Calculated properties

GdMg3Ni8 (space group R3m) by r2SCAN => bulk modulus B_0 134 GPa
Sb4Se4Si (space group P-3m1) by r2SCAN+rVV10 => modulus of rigidity (G) 22 GPa, Young's modulus 54 GPa
Cd8Mg8OSe12Te3 (space group C2) by a fit to the RPA's screening (on r2SCAN's bands) => inverse screening radius 1.16 Å⁻¹
Tc2Fe3Al4 (space group P-3m1) by r2SCAN => total magnetic moment per atom 0.4 μB per atom
Ba24Bi15O64Pa (space group R3m) by r2SCAN => total magnetic moment per atom 0.0 μB per atom
HfIn2O5 (space group Pnma) by HSE06 => calculated band gap E_g 3.1 eV
NiO (space group Fm-3m), (100) surface by the study of adsorption in HSE06+D4 (starting from r2SCAN's structures) => H adsorption energy (HSE06+D4) 1.07 eV
monoclinic O3SiZn pyroxene by G₀W₀@r2SCAN (with r2SCAN's spin-orbit coupling added) => calculated lowest direct energy gap at the G0W0 level including spin–orbit interaction 6.84 eV, calculated direct QP gap minus fundamental QP gap (G_0W_0, SOC included) 0.23 eV
O4SnTi (space group Cmmm) by an optimally tuned hybrid with spin-orbit coupling => calculated band gap E_g 3.9 eV
Mg2SnSe4 (space group Pnma) by r2SCAN+rVV10 => volume 25 Å³/atom
Au3BaSi2 (space group Pnma) by r2SCAN => formation energy from the elements -0.4 eV/atom
2H-LiNbS2 by r2SCANh => calculated band gap E_g 1.2 eV
CaRbSb (space group P4/nmm), (001)-oriented surface by r2SCAN => surface formation energy 0.2 J m⁻²
Cd2SeTe (space group P-4m2), substitutional antimony impurity at the tellurium site (SbTe) by r2SCAN+rVV10, against HSE06's band edges => acceptor energy level E_A measured from the top of the valence band 0.69 eV, distance of the deepest charge transition level from the closer band edge 0.66 eV, defect emission peak energy 0.39 eV, defect capture barrier E_b (classical) 0.14 eV
Al5CaNi2 (space group Immm), (121)-oriented surface, nonmagnetic calculation by r2SCAN => surface formation energy 1.4 J m⁻²
Bi2O5Zr (space group Pnma), substitutional cobalt impurity at the zirconium site (CoZr) by r2SCAN, against HSE06's band edges => donor CTL below the CB minimum 2.26 eV, acceptor energy level E_A measured from the top of the valence band 0.38 eV, distance of the deepest charge transition level from the closer band edge 0.62 eV
O7Sr2Ta2 (space group Cmcm), atoms: as cut by G₀W₀@r2SCAN => calculated G0W0 band gap 5.05 eV [experiment: band gap = 4.5 eV]
CaTi2O4-type Al2MgO4 by r2SCAN => calculated band gap E_g 6.2 eV
AlMgO4Sc (space group R3m) by r2SCAN+rVV10 => ρ 3.56 g cm⁻³, E_compound − E_competing phases 58 meV atom⁻¹, cohesive energy 6.45 eV/atom
FeSiTa (space group Pnma) by r2SCAN+rVV10 => bulk modulus B_0 200 GPa
LiNbO3-type FeO3Sc (space group R3c) by r2SCAN => formation energy from the elements -2.7 eV/atom
HOY (space group R-3m) by DD-r2SCANH with spin-orbit coupling => E_g^dir − E_g (DD-r2SCANH) 0.90 eV
BiNd3O6 (space group Ia-3) by HSE06 (remark: 4f levels left out) => calculated smallest valence-to-conduction band separation at the same k-point 3.52 eV
cubic CdSe (space group F-43m), interstitial arsenic atom (As_i) by r2SCAN, against HSE06's band edges => donor CTL below the CB minimum 0.50 eV, acceptor energy level E_A measured from the top of the valence band 1.37 eV, distance of the deepest charge transition level from the closer band edge 0.74 eV